DFT results

PBEsol gives CuBi3O6 (P2/m) (remark: doubtful: two programs disagree under PBEsol) a CBM effective mass of 1.35 m_e.
r²SCAN+rVV10 gives CsRbSn2O3 (R-3m) a CBM effective mass of 0.30 m_e.
r2SCAN gives Pb4ZnS4Te (Imm2) a CBM effective mass of 0.82 m_e.
mTASK predicts that CsAuHgTe2 (Cmme) has a CBM effective mass of 0.56 m_e.
PBEsol predicts that BaZrN2 (I-42d) (remark: doubtful) has a CBM effective mass of 0.40 m_e.
MGGAC predicts that Ag3AlGa2S6 (P31m) has a CBM effective mass of 0.42 m_e.
r2SCAN predicts that CrP2 (P-6m2) (remark: doubtful: the gap is so narrow that the bands may be inverted) has a CBM effective mass of 0.56 m_e.
PBEsol gives NaCaAsO4 (I-4) a CBM effective mass of 0.54 m_e.
HSE06 predicts that ZrSi3Ge4 (R3m) (remark: doubtful) has a CBM effective mass of 0.41 m_e.
r2SCAN predicts that Ba4O3 (P-43m) has a CBM effective mass of 0.30 m_e.
BLYP gives LiNbIrTl (F-43m) a CBM effective mass of 0.32 m_e.
PBEsol predicts that BaSr4N2Te2 (C2/m) (remark: doubtful) has a CBM effective mass of 0.20 m_e.
rSCAN gives Na2MgZrSe4 (P2/m) a CBM effective mass of 0.51 m_e.
LDA predicts that Sn6SiS8 (F-43m) has a CBM effective mass of 0.38 m_e.
r2SCAN predicts that Cs2Rb2KNa3S4 (Fmm2) has a CBM effective mass of 0.31 m_e.
SG4 predicts that MgZn4S2Se3 (R3m) has a CBM effective mass of 0.13 m_e.